At the r2SCAN level, Hf10MoWCu4 in Cmmm (remark: doubtful: it includes the strain energy of another functional's geometry) shows a ΔH_mix relative to Hf5MoCu2 (I4/mmm) and Hf5WCu2 (I4/mmm) of 6.131 meV/atom.

At the HSE12 level, a gold-for-nickel substitution (Au_Ni) in tetragonal Al3CuNiCo in #99 (1 in every 4 substituted) shows a DOS within ~0.4 eV of EF of 0.222 states/eV per atom, a spin polarisation in the vicinity of the Fermi level of -20.91 %, a total spin moment per cell of 4.454 μB and a maximum site-projected spin moment of 1.506 μB.

According to r2SCAN+D3(BJ), a neutral F vacancy (site 1 of 3) in PtInF6 in P-1 (32-atom cell) (remark: doubtful: the average over energy may be far from the value at the Fermi level itself, and can even change the other way) has a DOS within ~0.4 eV of EF of 0.245 states/eV per atom.

At the LDA level, In substituting for Ge in ZrGeO4 in C2/c (1 in 4) shows a theoretical widest gap in the density of states around EF of 3.703 eV and a theoretical HOMO-LUMO gap of 0.000 eV.